First-principles data

At the r²SCAN level, PtNb$_{3}$ (Fm-3m, no. 225) shows a theoretical density of 11.49 g cm⁻³, a formation energy with respect to competing phases of 179 meV atom⁻¹, an E$_{coh}$ of 6.52 eV atom⁻¹ and a density of states at the Fermi level of 1.02 per eV per atom. In experiments on PtNb3 (Pm-3n), the density is 11.5 g/cm³.